DD-RSH-CAM predicts that an interstitial Ru atom (Ru_i) in orthorhombic perovskite PbZrO3 (space group Pbam, orthorhombic) (remark: this charge state isn't settled) has a distance from the Ru atom to its nearest neighbour, O (charge -2) of 2.10 Å and a distance from the Ru atom to its nearest neighbour, O (charge -4) of 2.11 Å.